## Ga8Sn [I4/mmm]
SevenNet-0 (machine-learned potential) results
stiffness matrix element C44: 1.14 GPa
Poisson's ratio (Voigt–Reuss–Hill average): 0.485
longitudinal sound speed in the polycrystalline material: 2.743 km s⁻¹
v_t (polycrystal): 0.465 km s⁻¹
Debye temperature Θ_D from the average sound velocity: 58.20 K

## PtPd3Ni4 [I4/mmm]
PET-OMat-S (machine-learned potential) results
stiffness matrix element C44: 105.7 GPa
Poisson's ratio (Voigt–Reuss–Hill average): 0.331
longitudinal sound speed in the polycrystalline material: 4.867 km s⁻¹
v_t (polycrystal): 2.449 km s⁻¹
Debye temperature Θ_D from the average sound velocity: 345.8 K

## Cs2PbCl2At2 [I4/mmm]
PET-MAD-S 1.6 (machine-learned potential) results
stiffness matrix element C44: 6.00 GPa
Poisson's ratio (Voigt–Reuss–Hill average): 0.235

## CdIn2GeAs4 [I-42m]
PBEsol results
stiffness matrix element C44: 37.22 GPa
Poisson's ratio (Voigt–Reuss–Hill average): 0.297
longitudinal sound speed in the polycrystalline material: 4.145 km s⁻¹
v_t (polycrystal): 2.227 km s⁻¹
Debye temperature Θ_D from the average sound velocity: 248.3 K

## Zr3Ti3GeSi2 [P-62m]
PET-OMAD-S (machine-learned potential) results
stiffness matrix element C44: 83.65 GPa
Poisson's ratio (Voigt–Reuss–Hill average): 0.268
longitudinal sound speed in the polycrystalline material: 6.056 km s⁻¹
v_t (polycrystal): 3.409 km s⁻¹
Debye temperature Θ_D from the average sound velocity: 435.9 K

## Co3Pt5 [P4/mmm]
MACE-MPA-0 (machine-learned potential) results
stiffness matrix element C44: 118.4 GPa
Poisson's ratio (Voigt–Reuss–Hill average): 0.320
longitudinal sound speed in the polycrystalline material: 4.754 km s⁻¹
v_t (polycrystal): 2.448 km s⁻¹
Debye temperature Θ_D from the average sound velocity: 337.8 K

## Ta8Ag [I4/mmm]
PET-OMAD-S (machine-learned potential) results
stiffness matrix element C44: 62.53 GPa
Poisson's ratio (Voigt–Reuss–Hill average): 0.394
longitudinal sound speed in the polycrystalline material: 3.810 km s⁻¹
v_t (polycrystal): 1.592 km s⁻¹
Debye temperature Θ_D from the average sound velocity: 206.2 K

## MgSc2Hf [P4/mmm]
SevenNet-0 (machine-learned potential) results
stiffness matrix element C44: 15.38 GPa
Poisson's ratio (Voigt–Reuss–Hill average): 0.415
longitudinal sound speed in the polycrystalline material: 3.762 km s⁻¹
v_t (polycrystal): 1.436 km s⁻¹
Debye temperature Θ_D from the average sound velocity: 169.4 K

## Ta3Pt4 [I4/mmm]
PET-OMAD-S (machine-learned potential) results
stiffness matrix element C44: 120.2 GPa
Poisson's ratio (Voigt–Reuss–Hill average): 0.366

## Sr4CaTe5 [I4/mmm]
MACE-MPA-0 (machine-learned potential) results
stiffness matrix element C44: 16.72 GPa
Poisson's ratio (Voigt–Reuss–Hill average): 0.239
longitudinal sound speed in the polycrystalline material: 3.737 km s⁻¹
v_t (polycrystal): 2.188 km s⁻¹
Debye temperature Θ_D from the average sound velocity: 216.9 K

## FeSn4 [P4/mcc]
PBEsol results
stiffness matrix element C44: 33.62 GPa
Poisson's ratio (Voigt–Reuss–Hill average): 0.302
longitudinal sound speed in the polycrystalline material: 3.694 km s⁻¹
v_t (polycrystal): 1.967 km s⁻¹
Debye temperature Θ_D from the average sound velocity: 233.6 K

## ZrGeO4 [I4_1/a]
r2SCAN results
stiffness matrix element C44: 80.07 GPa
Poisson's ratio (Voigt–Reuss–Hill average): 0.312
longitudinal sound speed in the polycrystalline material: 7.723 km s⁻¹
v_t (polycrystal): 4.037 km s⁻¹
Debye temperature Θ_D from the average sound velocity: 614.4 K